| Compound | Space group | Case | Method | Remark | Result |
|---|---|---|---|---|---|
| gaseous RhO3 | - | name: rhodium trioxide | binary-encounter-Bethe (BEB) theory on G0W0 levels//ωB97X-D3(BJ) | not checked against measurements; spin-contaminated | total electron-impact ionization cross section at 100 eV 9.15 Å²; total electron-impact ionization cross section at 200 eV 8.01 Å²; total electron-impact ionization cross section at 500 eV 5.10 Å²; total electron-impact ionization cross section at 1000 eV 3.20 Å² |
| reaction HCl* + O* → OH* + Cl* on Al/Cu-terminated η2-CuAl(001) (axes b < c < a) | - | - | rev-vdW-DF2 | not checked against measurements | reaction energy (each species adsorbed separately) -1.60 eV |
| the reaction CH4* → CH3* + H* on Si-terminated NbSi2(10-12) precovered with 15.6 Si per nm² | - | 1.53 nm² cell | RPBE//rev-vdW-DF2 | an adsorbed state may be short-lived; the layer has a lower arrangement that the search missed; the layer is metastable; the reactant is unbound in this method, so this means little | activation barrier from the adsorbed reactant 1.99 eV |
| O interstitial in 2:1:1 (In:Ga:Zn) amorphous In-Ga-Zn oxide | - | where the defect of charge 0 is a peroxide species, first O coordinated to Ga at 2.05 Å and In at 2.49 and 2.60 Å, second to In at 2.15 and 2.21 Å | DD-PBE0 | a learned potential made the glass; not checked against measurements, and a related check on crystals missed; a single hole may be bound too weakly; one site in one model; includes a lasting rearrangement of the glass; a lower form of another sort isn't counted | transition level below conduction band (0/-1) 0.35 eV; transition level above valence band (0/-1) 2.80 eV |
| a-InGaZnO (In:Ga:Zn = 3:2:1) | - | O atom (neighbours Ga at 1.82 Å (which has 4 O), In at 2.11 Å (5 O), In at 2.12 Å (6 O); 2.75 Å from the defect) at an O vacancy (charge +2; the missing O was bonded to 1 In and 2 Ga; nearest metals In at 2.2 Å, Ga at 2.4 Å, Ga at 3.2 Å, In at 3.7 Å and Ga at 3.8 Å), broadened by 1 eV, energy scale aligned to the experimental peak of ZnO | r2SCAN with a full core hole | not checked against measurements; a learned potential made the glass | peak cross-section of the O K-edge absorption (1st of 4 peaks) 1.25 Mb; peak cross-section of the O K-edge absorption (2nd of 4 peaks) 0.87 Mb; peak cross-section of the O K-edge absorption (3rd of 4 peaks) 0.61 Mb; peak cross-section of the O K-edge absorption (4th of 4 peaks) 0.40 Mb |
| amorphous In-Ga-Zn oxide (In:Ga:Zn = 1:3:6) | - | O atom (neighbours Zn at 1.92 Å (which has 3 O), Zn at 1.96 Å (4 O), Zn at 2.03 Å (3 O), In at 2.35 Å (5 O); 2.66 Å from the defect) at an O vacancy (charge 0; the missing O was bonded to 1 Ga and 3 Zn; nearest metals Zn at 1.4 Å, Ga at 1.6 Å, Zn at 2.4 Å, Zn at 2.6 Å and Zn at 3.3 Å), 1 eV broadening, energy scale calibrated to ZnO's measured peak | r2SCAN with half a core hole | such values missed their lab check; a learned potential made the glass; includes a lasting rearrangement of the glass | onset of the O K-edge absorption (where the cross-section reaches 0.25 Mb) 531.44 eV; centroid of the O K-edge absorption (over 528 to 548 eV) 538.59 eV; peak energy of the O K-edge absorption (1st of 3 peaks) 534.4 eV; peak energy of the O K-edge absorption (2nd of 3 peaks) 538.1 eV; peak energy of the O K-edge absorption (3rd of 3 peaks) 544.0 eV |
| bare In0.5Ga0.5As(110) | - | etch step *GaBr + HBr(g) → *GaBr-Br + H (on 1 As), where Br is shared with Ga (HBr splitting its H-Br bond; once the site has reacted with 1 HBr), 1.46 nm² cell | HSE06-D3(BJ)//r2SCAN+rVV10 | not checked against measurements; a barrierless path may exist; a higher saddle may lie on the way; the alloy is an ordered stand-in; the molecule first splits at other atoms; the saddle covers only a later part of the step; the saddle covers only part of the step | reverse barrier 0.07 eV |
| single Zn adatom at a square-microfacet (A-type) step on the Ni(111) surface | - | - | r2SCAN+rVV10 | this method missed its lab check on metal adatoms | adsorption energy at the step's foot, from the free atom (negative if bound) -2.531 eV |
| a-InGaZnO (In:Ga:Zn = 2:3:1) | - | In atom (bonded to 6 O at 2.01 to 2.59 Å), pristine, quenched model 8 | LAK on r2SCAN geometries | such values missed their lab check, which had only other elements; a learned potential made the glass | quadrupole coupling C_Q of ¹¹⁵In -253 MHz |
| 2H-tungsten diselenide | - | Mo$_\text{W}$-P$_\text{Se}$, 2H phase, experimental lattice parameters, 0 charge state, Cs symmetry | RPBE | - | mean distance from P to 2 W neighbours (for the defect's P) 2.415 Å |
| initially clean cubic TaN(100) with 2.6 nm⁻² of N replaced, each by 2 O | - | 0.77 nm^2 surface supercell | RPBE//r2SCAN+rVV10 | a rebuilt layer, which a real surface needn't reach; r2SCAN+rVV10's magnetism here may be an artefact; the starting surface has a lower form | work function 4.22 eV; change in work function from the unmodified surface 1.28 eV |
| monoclinic Al$_7$BN$_8$ | Cm | Li$_\text{Al}$ center, chemically ordered alloy, 4b site, 4 N neighbors, mean bond length 1.90 Å | r2SCAN meta-GGA | this charge state isn't settled | distance from the Li atom to its nearest neighbour, N (charge +4) 1.95 Å; displacement of the Li atom from the lattice site (charge +4) 1.46 Å; distance from the Li atom to its nearest neighbour, N (charge +1) 1.85 Å; displacement of the Li atom from the lattice site (charge +1) 0.25 Å; distance from the Li atom to its nearest neighbour, N (charge -1) 1.90 Å; displacement of the Li atom from the lattice site (charge -1) 0.08 Å |
| wurtzite gallium nitride | P6$_3$mc | In$_\text{Ga}$-F$_\text{i}$, q = 0, S = 1/2, approximately C1 symmetry | HSE06 hybrid DFT | this charge is never the stable one | net spin on all the F atoms 0.07 electrons; net spin on all the Ga atoms -0.01 electrons; net spin on all the In atoms 0.00 electrons; net spin on all the N atoms 0.94 electrons |
| a 6-atom Rh cluster on α-cristobalite SiO2(101) with 2.4 OSiMe3 and 2.4 OH per nm² | - | lowest form found, unreacted with the surface | rev-vdW-DF2 | the same calculation in r2SCAN+rVV10 missed its lab check; may include a change of the surface itself; an atom lies within the surface; includes a change of depth between the clusters; rests on an intact structure that is metastable against reacting with the surface; a cluster reacted with the surface in this method; the flat form isn't level | energy to split into adsorbed clusters of 4 and 2 atoms 2.98 eV |
| O dangling bond (backed by one Al) near the interface of amorphous Al$_2$O$_3$ on monolayer MoS$_2$ | - | 0.9 Å into the amorphous Al2O3 from interface 2, total charge 0, reaction: O-H → bare O + H on a nearby anion | r2SCAN+rVV10 + transition-state theory with a kT/h prefactor | one path at one site in one model; a route with other bond changes is lower; not checked against measurements | log10 of the zero-point-corrected forward rate per second (at 125 °C) -31.6; log10 of the zero-point-corrected forward rate per second (at 400 °C) -13.2; log10 of the zero-point-corrected reverse rate per second (at 125 °C) 9.0; log10 of the zero-point-corrected reverse rate per second (at 400 °C) 10.8 |
| Ga$_2$O$_3$ with an amorphous structure | - | Ga atom (bonded to 6 O; 3.47 Å from the defect) at an O vacancy holding one H (charge +1; as H on metal; the missing O was bonded to 3 Ga; nearest metals Ga at 1.6 Å, Ga at 2.8 Å, Ga at 3.0 Å, Ga at 3.1 Å and Ga at 3.3 Å) | r2SCAN meta-GGA | such values missed their lab check; a learned potential made the glass | quadrupole coupling C_Q of ⁷¹Ga 22.9 MHz; field-gradient asymmetry η 0.46 |
| silicon-rich hydrogenated amorphous silicon nitride (SiN:H) with 13% H (modelled as Si52N56H16) | - | reaction Si-H + HBr → Si-Br + H2 of one molecule with one Si-H bond, at one 1.5 Å bond picked for a low transition state and for a low product, with the attacked Si bonded to 1 H, 2 N and 1 Si, and the leaving H to 1 Si | transition-state theory on r2SCAN+rVV10 | not checked against measurements; the glass is a bond-switching model; no tunnelling or back reaction | log10 of the prefactor in s⁻¹ (including the zero-point term, 900 °C) 13.5 |
| a-InGaZnO (In:Ga:Zn = 2:1:2) | - | O atom (bonded to 2 In and 1 Ga; to 1 In, 1 Ga and 1 Zn without the defect; 2.58 Å from the defect) at an O vacancy with one H 2.2 Å away (charge -1; as H on metal; the missing O was bonded to 2 In and 1 Zn; the metals nearest to the vacant site are Zn at 1.7 Å, In at 2.0 Å, In at 2.4 Å, Zn at 2.9 Å and Ga at 3.5 Å) | r2SCAN meta-GGA | not checked against measurements; a learned potential made the glass; metals trap two of the electrons, and in HSE06 such forms are almost never as stable as charge +1; without the cell's charged background, about 0.2 eV higher per unit of positive charge; with the core hole its sign may differ | initial-state O 1s binding-energy shift (relative to its element's mean in the defect-free film) -0.15 eV; initial-state O 1s binding-energy shift (relative to the same atom without the defect) 0.24 eV |
| theta-alumina | C2/m | Mg$_\text{Al}$-H$_\text{i}$, charge -1, spin 1/2, on the Al site with 6 O at a mean 1.93 Å, about C1 symmetry, nucleus: H with 1 O at 1.43 Å, part of the defect and with the most spin | r2SCAN on HSE06 geometries | this charge is never the stable one | isotropic ¹H hyperfine coupling a 809 MHz; axial ¹H hyperfine coupling b (A∥ = a + 2b) 12.5 MHz; net spin on the atom (in its Voronoi cell) 0.496 electrons |
| Ti atom dissolved interstitially in amorphous Ir$_{45}$Ta$_{55}$ | - | largest interstitial voids as initial sites, relaxed, arithmetic mean over sites | r2SCAN meta-GGA | a learned potential made the glass | Bader charge of Ti (at rest) 1.20 e; Bader volume of Ti (at rest) 10.0 Å³; magnetic moment of Ti (at rest) 0 μB; distance from Ti to its nearest atom (at rest) 2.45 Å |
| perovskite BaTiO$_3$ with 4 Ba replaced by Na and 4 Ti by Nb in a supercell of 8 formula units | - | one quasirandom cell, stress-free, Cc space group, pseudocubic axes ordered a ≤ b ≤ c, monodomain, 0 K, strain fixed | r2SCAN+rVV10 with PBEsol's Born charges and ε∞ | this method missed its lab check; the cell is polar, so this may be a frozen ferroelectric's response | permittivity between fields of ±1 MV/cm (along a) 116; polarization induced by 1 MV/cm (along a, in the stiffer sense) 7.68 μC/cm²; energy density stored at 1 MV/cm (along a, in the stiffer sense) 3.56 J/cm³ |
| reaction of SiH$_2$I$_2$ with CH$_3$CH$_2$OH to form SiHI$_2$OCH$_2$CH$_3$ and H$_2$ in the gas phase | - | - | CCSD(T)//ωB97X-D3(BJ) | - | reaction enthalpy at 298 K -104.6 kJ/mol |
| MgO | Fm-3m | Cu on Mg's site, net spin 1 μB at charge 0 and 0 μB at charge -1 | DD-r2SCAN | - | mass-weighted displacement ΔQ between the charge states (0/-1) 1.45 amu^½ Å; largest displacement of an atom between the charge states (0/-1) 0.19 Å |
| Hf-site Zn near the a-HfO$_2$/a-InGaZn$_4$O$_7$ interface | - | interface 2, 1.9 Å into amorphous HfO$_2$, O coordination 8, Fermi energy at the top of the a-InGaZn$_4$O$_7$ valence band, referenced to hcp Zn and hcp Hf | r2SCAN meta-GGA | one site in one model; not converged with the cell's size; not checked against measurements | formation energy (charge 0) 8.72 eV |
| an O dangling bond (backed by one Si) near the interface of SiO2 on 3C-SiC(001) | - | 3.6 Å into the amorphous SiO2 from interface 1, Fermi level at the VBM of 3C-SiC, against H2 molecules | r2SCAN meta-GGA | one site in one model; its depth differs with its charge; not checked against measurements | formation energy from the H-passivated site (charge -1) 3.99 eV |
| CaO | Fm-3m | cleavage on the (110) plane, cut between atomic planes 1.69 Å apart, with Ca and O outermost on both sides | r2SCAN meta-GGA | not checked against measurements | relaxed work of separation (both faces together, in the 1×1 cell) 3.40 J/m²; rigid work of separation (both faces together, unrelaxed) 3.75 J/m²; peak traction (in rigid separation) 22.3 GPa; opening at the peak traction 0.6 Å; rigid work of separation per broken bond 0.95 eV |
| fluorinated monoclinic HfO2(001), with 7.6 bridging F per nm², then modified (added HF: 0.9 per nm²) | - | recoil ejection of HfF from the surface, kick along the outward normal to the group HfF as a whole, which has 4 Hf-O and 2 Hf-F bonds to the surface and whose Hf lies 1.74 Å below the highest atom, 1.06 nm² cell at 0 K | r2SCAN+rVV10 on r2SCAN geometries | not checked against measurements | frozen-atom removal energy (to take neutral HfF far away with every atom frozen) 21.14 eV |
| scission by HF(aq) with H$_3$PO$_4$(aq) of the Si–N bond in the Si(NH$_2$)(OH)$_2$-NH$_2$ cluster model of SiN_x | - | 1 M pre-complexed etchant, +3 explicit H2O, associative route | r2SCAN-D4/SMD//B3LYP-D4 | this method missed its lab check | Gibbs energy of the reactant complex relative to the separated reactants (25 °C) -24.1 kJ/mol; Gibbs energy of the first transition state relative to the separated reactants (Si-O forms, 25 °C) -10.4 kJ/mol; Gibbs energy of the first intermediate relative to the separated reactants (adduct, 25 °C) -83.9 kJ/mol; Gibbs energy of the second transition state relative to the separated reactants (Si-F forms and 2 H transfers, 25 °C) -41.4 kJ/mol; Gibbs energy of the second intermediate relative to the separated reactants (adduct, 25 °C) -105.2 kJ/mol; Gibbs energy of the third transition state relative to the separated reactants (Si-O breaks, 25 °C) -48.7 kJ/mol |
| reaction HI* → H* + I* on Ir(111) precovered with 1.9 (Cp) per nm² | - | cell cross-section 1.61 nm^2 | rev-vdW-DF2 | this method missed its lab check on clean surfaces' barriers; the layer has a lower arrangement that the search missed; counts from the reactant's rearranged layer; the top may be too high, as its layer is in a higher form than the reactant's; the saddle is mainly another motion than the bond's breaking | reverse activation barrier from the separately adsorbed products 2.03 eV |
| TiN (titanium nitride) | Fm$\bar{3}$m | ordered Zr-for-Ti substitution (1 per 8 Ti sites), neutral Ti7ZrN8 cell of symmetry Fm-3m | RPBE | - | mean lattice constant a (of the host's cell) 4.324 Å |
| In2O3 (Ia-3) with Se on 4.17% of the O sites (1.9×10²¹ cm⁻³) | - | periodic array of neutral dopants, at the undoped r2SCAN lattice, no spin-orbit coupling | HSE06 on r2SCAN geometries | not checked against measurements | calculated mean energy of the lowest Se p level in the gap (above the valence band edge) 0.46 eV; calculated bottom of the lowest Se p level in the gap (above the valence band edge) 0.32 eV; calculated top of the lowest Se p level in the gap (above the valence band edge) 0.62 eV; filling of the lowest Se p level in the gap 100 %; share on Se of the lowest Se p level in the gap 29 % |
| gas-phase conversion of Mo(CH$_2$CHCH$_2$)$_4$ to Mo(CH$_2$CHCH$_2$)$_3$(SiH$_3$) via silylation by SiH$_4$ with release of CH$_3$CHCH$_2$ | - | - | ωB97X-D3(BJ) | - | reaction entropy at 298 K and 1 bar 74.0 J/(mol K); zero-point contribution to the reaction enthalpy -1.2 kJ/mol |